Calculations on TaNb$_2$Si$_6$ (#21) with GGA-PBE yield an electronic density of states near the Fermi level (within about 0.4 eV) of 0.322 states/eV per atom and a ΔH$_{mix}$ relative to TaSi$_2$ (P6222) and NbSi$_2$ (P6222) of -1.249 meV/atom.
Calculations on S substituting for As in wurtzite AlAs (P63mc) (1 in 18) with PBE+D3(BJ) (remark: doubtful) yield a cell spin magnetic moment of 0.005 μ_B and a largest atomic spin magnetic moment of 0.000 μ_B.